1. CaO₃Pd (P6₃22): r²SCAN+D3(BJ) lowest zone-centre optic mode frequency (negative when imaginary) 103.5 cm-1, average ε∞ 5.152, polarization-averaged long-wavelength refractive index 2.270, optical birefringence (extraordinary minus ordinary) 0.728
2. dititanium oxide (Cmcm): HISS computed bandgap energy 0.00 eV